* YRu4Sb12 (No. 204): DFT-r2SCAN permittivity at 633 nm (ε1) 16, permittivity at 633 nm (ε2) 18
* Rh2MnAl (Fm-3m): DFT-r2SCAN permittivity at 633 nm (ε1) 2.3, permittivity at 633 nm (ε2) 19
* Pd5AgTe (P4/mmm): DFT-r2SCAN permittivity at 633 nm (ε1) -6.7, permittivity at 633 nm (ε2) 20
* ordered ZrGa0.5Al2.5 (No. 55): DFT-r2SCAN permittivity at 633 nm (ε1) -0.48, permittivity at 633 nm (ε2) 12
* MgZrNiZn (No. 216): DFT-r2SCAN permittivity at 633 nm (ε1) 2.6, permittivity at 633 nm (ε2) 13
* MgZrCu3 (Cmcm): DFT-r2SCAN permittivity at 633 nm (ε1) -14, permittivity at 633 nm (ε2) 21
* Ni3ZnSi2 (No. 191): DFT-r2SCAN permittivity at 633 nm (ε1) -10, permittivity at 633 nm (ε2) 22
* Au4InGe (No. 12): DFT-r2SCAN permittivity at 633 nm (ε1) -14, permittivity at 633 nm (ε2) 22